{"compound": "PtGe3Ni2Si3", "space_group": "Amm2", "system": "at 12 GPa", "method": "SevenNet-0 (machine-learned potential)", "atomic volume [Å³/atom]": 14}
{"compound": "MnFe4Al3", "space_group": "P4/mmm", "system": "+2% [001] uniaxial strain", "method": "PET-OMat-S (machine-learned potential)", "atomic volume [Å³/atom]": 12}
{"compound": "SiAsS3", "space_group": "C2/m", "method": "rev-vdW-DF2", "atomic volume [Å³/atom]": 22}
{"compound": "MnRhNiIn", "space_group": "Pmmm", "method": "PBEsol", "density of states within about 0.2 eV of the Fermi energy [states/eV per atom]": 0.405, "mean carrier speed at the Fermi energy [10⁵ m/s]": 4.432, "spin polarisation in the vicinity of the Fermi level [%]": -6.43, "maximum local spin moment [μ_B]": 3.682, "MAE per atom (> 0 for easy axis) [meV atom⁻¹]": -0.087, "E_MCA/V (easy axis positive) [MJ/m³]": -0.978}
{"compound": "inverse Heusler Fe2CoSi", "space_group": "F-43m", "method": "PBEsol", "density of states within about 0.2 eV of the Fermi energy [states/eV per atom]": 0.412, "mean carrier speed at the Fermi energy [10⁵ m/s]": 4.070, "spin polarisation in the vicinity of the Fermi level [%]": 47.19, "Voigt–Reuss–Hill shear modulus [GPa]": 103.3, "Young's modulus E in the Hill approximation [GPa]": 272.0, "second-order elastic constant C11 [GPa]": 321.4}
{"compound": "ordered SnS1.2Te0.8", "space_group": "P3m1", "system": "(0001) plane strained biaxially by +0.8%", "method": "HSE06+D3(BJ)", "calculated electronic band gap [eV]": 0.0}
{"compound": "AuCu7", "space_group": "Fm-3m", "method": "MACE-MPA-0 (machine-learned potential)", "longitudinal wave speed c_L in a polycrystal [km s⁻¹]": 4.351, "polycrystalline transverse sound velocity [km s⁻¹]": 2.138, "θ_D from elastic constants [K]": 304.9}
{"compound": "RbCN", "space_group": "Pmmn", "method": "LDA", "atomic volume [Å³/atom]": 24}
{"compound": "C15H10O2", "space_group": "P-1", "method": "DD-r2SCANH", "calculated direct band gap [eV]": 3.508}
{"compound": "Ir3Si4", "space_group": "C2/m", "method": "r²SCAN", "E_f [eV atom⁻¹]": -0.5}
{"compound": "Ta3V2Ni", "space_group": "Cmmm", "method": "r²SCAN", "lattice constant a [Å]": 4.510, "lattice parameter b [Å]": 12.82, "lattice parameter c [Å]": 3.155, "calculated density [g/cm³]": 12.81, "average nearest-neighbor distance ⟨d_NN⟩ [Å]": 2.649}
{"compound": "LuBiC3N6", "space_group": "R3", "method": "mTASK", "strong-absorption edge at α = 10 × 10⁴ cm⁻¹ [eV]": 4.253, "spectral reflectance at 589 nm [%]": 11.61, "589 nm refractive index": 2.034, "k at 589 nm": 0.000, "193 nm refractive index": 1.782, "k at 193 nm": 0.985}
{"compound": "HfZrNiCo", "space_group": "F-43m", "method": "r²SCAN", "remark": "doubtful: a missing or small moment may come from starting with too little spin, or none", "bulk modulus B_0 [GPa]": 161}
{"compound": "ordered Mg0.4Cd0.6S0.6Se0.4", "space_group": "Imm2", "system": "+1% [001] uniaxial strain, lateral dimensions fixed", "method": "HSE06", "average nearest-neighbor distance ⟨d_NN⟩ [Å]": 2.538, "shortest bond length from Cd to its first coordination sphere [Å]": 2.562, "d_max from Cd to its first coordination shell [Å]": 2.651}
{"compound": "Pb2Y2ZnW2O12", "space_group": "R-3", "system": "(0001) plane strained biaxially by -0.5%", "method": "r²SCAN", "strain perpendicular to the (0001) plane [%]": 0.473}
{"compound": "PbHg3SeTe3", "space_group": "Pmm2", "method": "HSE06", "E_f [eV atom⁻¹]": -0.3}
{"compound": "K2TaAlO6", "space_group": "Fm-3m", "system": "-1.5% [001] uniaxial strain", "method": "r²SCAN", "atomic volume [Å³/atom]": 12}
{"compound": "Bi2RuFeO6", "space_group": "P4/mmm", "system": "at 5 GPa", "method": "PBEsol", "density of states within about 0.2 eV of the Fermi energy [states/eV per atom]": 0.467, "spin polarisation in the vicinity of the Fermi level [%]": -46.41, "maximum local spin moment [μ_B]": 3.270}
{"compound": "CoCu2", "space_group": "P-3m1", "method": "EAM (force field)", "remark": "without LO-TO splitting", "highest Γ-point phonon frequency [cm^-1]": 255}
{"compound": "Sr2ZrTaO6", "space_group": "Fm-3m", "system": "-1.5% [110] uniaxial strain", "method": "HSE06", "density of states within about 0.2 eV of the Fermi energy [states/eV per atom]": 0.175}
{"compound": "Cd2Be2SSe3", "space_group": "P3m1", "method": "PBEsol", "E_f [eV atom⁻¹]": -0.6}
{"compound": "Be2HgSSe2", "space_group": "Cmc21", "method": "SevenNet-l3i5 (machine-learned potential)", "bulk modulus B_0 [GPa]": 67}
{"compound": "titanium diselenide", "space_group": "P63/mmc", "method": "rev-vdW-DF2", "density of states within about 0.2 eV of the Fermi energy [states/eV per atom]": 0.408}
{"compound": "PdTe", "space_group": "Fm-3m", "system": "+1.5% biaxial strain in the (001) plane, other dimensions held", "method": "r²SCAN", "density of states within about 0.2 eV of the Fermi energy [states/eV per atom]": 0.596, "mean carrier speed at the Fermi energy [10⁵ m/s]": 9.752, "ΔE vs. the undeformed cell [meV atom⁻¹]": 7.358, "average in-plane stress (σ_xx + σ_yy)/2 (tensile > 0) [GPa]": 3.475}